Computed values

Ti16N17 (space group P-3m1, #164); r2SCAN+rVV10; formation energy from the elements -1.90 eV/atom
ErBiS3 (space group Pnma, #62); r2SCAN+rVV10; formation energy from the elements -1.41 eV/atom
Pb12Ti11TcO35Cl (space group P4mm, #99); DFT-r2SCAN; formation energy from the elements -2.41 eV/atom
CuHf4S8 (space group P3m1); DFT-r2SCAN; formation energy from the elements -1.62 eV/atom
MgZnAl2GeTe3 (space group Pmm2, #25); DFT-HSE06; formation energy from the elements -0.54 eV/atom
BiScO4 (space group P-1); r2SCAN+rVV10; formation energy from the elements -2.20 eV/atom
Ti2ZnN (space group P63/mmc, #194); DFT-r2SCAN; formation energy from the elements -1.14 eV/atom
Sc4Rh3 (space group Cmmm, #65), no spin; DFT-r2SCAN; formation energy from the elements -0.86 eV/atom
K6Li5TlBa5Zn6GeF36 (space group Cm); DFT-r2SCAN; formation energy from the elements -3.15 eV/atom
SrCa2SnTe4 (space group Cm, #8); DFT-r2SCAN; formation energy from the elements -1.52 eV/atom
Co4SbTe7 (space group P3m1, #156); r2SCAN+rVV10; formation energy from the elements -0.13 eV/atom
LiMgOF (space group P4/mmm); HSEsol; formation energy from the elements -2.93 eV/atom